Task: estimate the r2SCAN+rVV10 result for C11H18O3 (space group P21).
Answer: effective hole mass along a direction tilted 14° from the c axis 5.6 m0, hole effective mass at 14 degrees from the direction perpendicular to the bc plane 7.7 m0 and m_h* along b 8.4 m0